1. Rb2Mn3Se4 (space group Ibam), neutral Mn vacancy (site 1 of 2), 36-atom cell, from the pure elements: r²SCAN (remark: not the ground state) formation energy 2.47 eV